Computed values

r²SCAN gives In3MoNb12 in Pmmm an electrons per atom (filled shells, Nb 4d) of 4.2, a band centre from the Fermi level (filled shells, Nb 4d) of -1.79 eV, an electrons per atom (filled shells, Mo 4d) of 5.2, a band centre from the Fermi level (filled shells, Mo 4d) of -1.95 eV, an electrons per atom (filled shells, In 5s) of 1.0 and a band centre from the Fermi level (filled shells, In 5s) of -6.49 eV.

r²SCAN predicts that Ca2ZnSn2 in C2/m has an electrons per atom (filled shells, Zn 3d) of 10, a band centre from the Fermi level (filled shells, Zn 3d) of -7.93 eV, an electrons per atom (filled shells, Sn 5s) of 1.7, a band centre from the Fermi level (filled shells, Sn 5s) of -7.74 eV, an electrons per atom (filled shells, Sn 5p) of 3.9 and a band centre from the Fermi level (filled shells, Sn 5p) of -2.55 eV.

r²SCAN predicts that Sc4Si2C in C2/m has an electrons per atom (filled shells, Sc 3d) of 1.9, a band centre from the Fermi level (filled shells, Sc 3d) of -2.05 eV, an electrons per atom (filled shells, Si 3p) of 3.2, a band centre from the Fermi level (filled shells, Si 3p) of -2.88 eV, an electrons per atom (filled shells, C 2p) of 3.5 and a band centre from the Fermi level (filled shells, C 2p) of -2.50 eV.

r2SCAN+rVV10 gives C10H4F2I2N2 in C2/c an electrons per atom (filled shells, I 5p) of 4.8, a band centre from the valence band top (filled shells, I 5p) of -1.16 eV, an electrons per atom (filled shells, F 2p) of 5.3 and a band centre from the valence band top (filled shells, F 2p) of -5.88 eV.

r²SCAN predicts that Ga3Pt5Ba in Cmcm has an electrons per atom (filled shells, Ga 4p) of 2.3 and a band centre from the Fermi level (filled shells, Ga 4p) of -3.77 eV.

r2SCAN+rVV10 predicts that Bi2Ga2Y5 in Cmce has an electrons per atom (filled shells, Y 4d) of 2.0, a band centre from the Fermi level (filled shells, Y 4d) of -2.08 eV, an electrons per atom (filled shells, Ga 4s) of 1.1, a band centre from the Fermi level (filled shells, Ga 4s) of -6.33 eV, an electrons per atom (filled shells, Ga 4p) of 2.6 and a band centre from the Fermi level (filled shells, Ga 4p) of -1.69 eV.

r²SCAN predicts that Sr2Rh3PtGe4 in P-4m2 has an electrons per atom (filled shells, Rh 4d) of 8.5, a band centre from the Fermi level (filled shells, Rh 4d) of -2.73 eV, an electrons per atom (filled shells, Pt 5d) of 9.0, a band centre from the Fermi level (filled shells, Pt 5d) of -4.06 eV, an electrons per atom (filled shells, Ge 4s) of 1.5 and a band centre from the Fermi level (filled shells, Ge 4s) of -9.12 eV.

r²SCAN predicts that NASICON-type KSn2P3O12 has an electrons per atom (filled shells, P 3p) of 1.1, a band centre from the valence band top (filled shells, P 3p) of -4.82 eV, an electrons per atom (filled shells, O 2p) of 5.1 and a band centre from the valence band top (filled shells, O 2p) of -2.48 eV.

r²SCAN predicts that PdZrHf in I4mm has an electrons per atom (filled shells, Hf 5d) of 3.0, a band centre from the Fermi level (filled shells, Hf 5d) of -1.88 eV, an electrons per atom (filled shells, Zr 4d) of 3.1, a band centre from the Fermi level (filled shells, Zr 4d) of -1.67 eV, an electrons per atom (filled shells, Pd 4d) of 9.2 and a band centre from the Fermi level (filled shells, Pd 4d) of -3.87 eV.

r2SCAN+rVV10 predicts that Sn2PbCaCl8 in P-1 has an electrons per atom (filled shells, Cl 3p) of 5.5 and a band centre from the valence band top (filled shells, Cl 3p) of -2.39 eV.

r2SCAN+rVV10 gives C18H12Cl2MnN6 in P-1 an electrons per atom (filled shells, Mn 3d) of 5.2, a band centre from the valence band top (filled shells, Mn 3d) of -1.99 eV, an electrons per atom (filled shells, C 2p) of 2.5, a band centre from the valence band top (filled shells, C 2p) of -5.94 eV, an electrons per atom (filled shells, N 2p) of 3.4 and a band centre from the valence band top (filled shells, N 2p) of -4.94 eV.

r2SCAN+rVV10 gives PaCuKTe3 in Cmcm an electrons per atom (filled shells, K 3p) of 6.0, a band centre from the valence band top (filled shells, K 3p) of -14.66 eV, an electrons per atom (filled shells, Cu 3d) of 9.8, a band centre from the valence band top (filled shells, Cu 3d) of -2.59 eV, an electrons per atom (filled shells, Pa 6d) of 2.6 and an electrons per atom (filled shells, Pa 5f) of 1.9.

r²SCAN predicts that MnCa2LiH6 in Fm-3m has an electrons per atom (filled shells, Mn 3d) of 6.4, a band centre from the valence band top (filled shells, Mn 3d) of -0.54 eV, an electrons per atom (filled shells, H 1s) of 1.5 and a band centre from the valence band top (filled shells, H 1s) of -4.55 eV.

r²SCAN gives MnNi5S in P4/mmm an electrons per atom (filled shells, Mn 3d) of 5.6, a band centre from the Fermi level (filled shells, Mn 3d) of -2.74 eV, an electrons per atom (filled shells, Ni 3d) of 8.9, a band centre from the Fermi level (filled shells, Ni 3d) of -2.20 eV, an electrons per atom (filled shells, S 3p) of 4.6 and a band centre from the Fermi level (filled shells, S 3p) of -7.26 eV.

r²SCAN gives La2ScPd4Ga3 in P-4m2 an electrons per atom (filled shells, Pd 4d) of 9.2, a band centre from the Fermi level (filled shells, Pd 4d) of -3.50 eV, an electrons per atom (filled shells, Ga 4s) of 1.2, a band centre from the Fermi level (filled shells, Ga 4s) of -6.58 eV, an electrons per atom (filled shells, Ga 4p) of 2.2 and a band centre from the Fermi level (filled shells, Ga 4p) of -2.46 eV.

r2SCAN+U predicts that Rb3CePu2O9 in Cm has an electrons per atom (filled shells, Rb 4p) of 5.9, a band centre from the valence band top (filled shells, Rb 4p) of -9.39 eV, an electrons per atom (filled shells, Ce 5d) of 1.5, a band centre from the valence band top (filled shells, Ce 5d) of -2.71 eV, an electrons per atom (filled shells, Ce 4f) of 0.9 and a band centre from the valence band top (filled shells, Ce 4f) of -1.60 eV.

r²SCAN predicts that CuMg4Y5 in P4/mmm has an electrons per atom (filled shells, Y 4d) of 2.4, a band centre from the Fermi level (filled shells, Y 4d) of -1.25 eV, an electrons per atom (filled shells, Cu 3d) of 9.7 and a band centre from the Fermi level (filled shells, Cu 3d) of -3.05 eV.

r²SCAN gives Cs2PdIrO6 in P-3m1 an electrons per atom (filled shells, Cs 5p) of 5.9, a band centre from the valence band top (filled shells, Cs 5p) of -6.81 eV, an electrons per atom (filled shells, Pd 4d) of 7.9, a band centre from the valence band top (filled shells, Pd 4d) of -4.03 eV, an electrons per atom (filled shells, Ir 5d) of 6.1 and a band centre from the valence band top (filled shells, Ir 5d) of -4.71 eV.

r²SCAN gives Co4ZrHf2Si4 in Immm an electrons per atom (filled shells, Hf 5d) of 3.2, a band centre from the Fermi level (filled shells, Hf 5d) of -3.09 eV, an electrons per atom (filled shells, Zr 4d) of 3.3, a band centre from the Fermi level (filled shells, Zr 4d) of -2.51 eV, an electrons per atom (filled shells, Co 3d) of 7.9 and a band centre from the Fermi level (filled shells, Co 3d) of -2.00 eV.

r²SCAN gives Ga2Ir3Hf in P4/mmm an electrons per atom (filled shells, Ga 4p) of 2.2 and a band centre from the Fermi level (filled shells, Ga 4p) of -5.08 eV.

r²SCAN gives CuAc2KO5 in P4/mbm an electrons per atom (filled shells, Ac 5f) of 0.4, a band centre from the valence band top (filled shells, Ac 5f) of -1.65 eV, an electrons per atom (filled shells, O 2p) of 4.8 and a band centre from the valence band top (filled shells, O 2p) of -1.84 eV.

r²SCAN predicts that AlRu5Hf2B2 in P4/mbm has an electrons per atom (filled shells, B 2p) of 2.4 and a band centre from the Fermi level (filled shells, B 2p) of -4.04 eV.

r2SCAN+rVV10 gives C26H36NiO4P2 in P-1 an electrons per atom (filled shells, P 3p) of 2.6, a band centre from the valence band top (filled shells, P 3p) of -4.38 eV, an electrons per atom (filled shells, O 2p) of 4.7 and a band centre from the valence band top (filled shells, O 2p) of -4.88 eV.

r²SCAN predicts that Rh4RuY5 in P4/mmm has an electrons per atom (filled shells, Y 4d) of 2.0, a band centre from the Fermi level (filled shells, Y 4d) of -2.31 eV, an electrons per atom (filled shells, Ru 4d) of 7.5, a band centre from the Fermi level (filled shells, Ru 4d) of -1.53 eV, an electrons per atom (filled shells, Rh 4d) of 8.4 and a band centre from the Fermi level (filled shells, Rh 4d) of -2.38 eV.

r²SCAN gives Mo4EuRb5O16 in P2/m an electrons per atom (filled shells, Mo 4d) of 3.4, a band centre from the valence band top (filled shells, Mo 4d) of -3.41 eV, an electrons per atom (filled shells, O 2p) of 4.8 and a band centre from the valence band top (filled shells, O 2p) of -1.75 eV.

r2SCAN+U gives Sr3Mn2O5Cl2 in I4/mmm an electrons per atom (filled shells, Mn 3d) of 5.0, a band centre from the Fermi level (filled shells, Mn 3d) of -4.39 eV, an electrons per atom (filled shells, O 2p) of 5.2, a band centre from the Fermi level (filled shells, O 2p) of -3.79 eV, an electrons per atom (filled shells, Cl 3p) of 5.7 and a band centre from the Fermi level (filled shells, Cl 3p) of -4.68 eV.

r²SCAN predicts that Cu13CrGe3S16 in P-43n has an electrons per atom (filled shells, Cu 3d) of 9.7, a band centre from the Fermi level (filled shells, Cu 3d) of -2.26 eV, an electrons per atom (filled shells, Cr 3d) of 5.2, a band centre from the Fermi level (filled shells, Cr 3d) of -3.06 eV, an electrons per atom (filled shells, Ge 4s) of 1.2 and a band centre from the Fermi level (filled shells, Ge 4s) of -10.59 eV.

r²SCAN gives Sn2Ni2Ba2N in C2/m an electrons per atom (filled shells, Sn 5p) of 3.2, a band centre from the Fermi level (filled shells, Sn 5p) of -2.32 eV, an electrons per atom (filled shells, N 2p) of 4.4 and a band centre from the Fermi level (filled shells, N 2p) of -4.23 eV.

r²SCAN predicts that ScCoRuP2 in I-4m2 has an electrons per atom (filled shells, Sc 3d) of 1.9, a band centre from the Fermi level (filled shells, Sc 3d) of -2.78 eV, an electrons per atom (filled shells, Co 3d) of 8.0, a band centre from the Fermi level (filled shells, Co 3d) of -2.30 eV, an electrons per atom (filled shells, Ru 4d) of 7.5 and a band centre from the Fermi level (filled shells, Ru 4d) of -3.66 eV.

r²SCAN gives PtNiHf4 in I422 an electrons per atom (filled shells, Hf 5d) of 3.1, a band centre from the Fermi level (filled shells, Hf 5d) of -1.76 eV, an electrons per atom (filled shells, Ni 3d) of 8.8, a band centre from the Fermi level (filled shells, Ni 3d) of -2.24 eV, an electrons per atom (filled shells, Pt 5d) of 8.8 and a band centre from the Fermi level (filled shells, Pt 5d) of -4.66 eV.

r2SCAN+rVV10 predicts that AuSb3 in Cmmm has an electrons per atom (filled shells, Au 5d) of 9.6, a band centre from the Fermi level (filled shells, Au 5d) of -4.96 eV, an electrons per atom (filled shells, Sb 5s) of 1.8, a band centre from the Fermi level (filled shells, Sb 5s) of -9.27 eV, an electrons per atom (filled shells, Sb 5p) of 3.3 and a band centre from the Fermi level (filled shells, Sb 5p) of -3.35 eV.

r²SCAN predicts that HfNbSnB in P-3m1 has an electrons per atom (filled shells, Sn 5p) of 2.7, a band centre from the Fermi level (filled shells, Sn 5p) of -2.95 eV, an electrons per atom (filled shells, B 2p) of 2.5 and a band centre from the Fermi level (filled shells, B 2p) of -2.46 eV.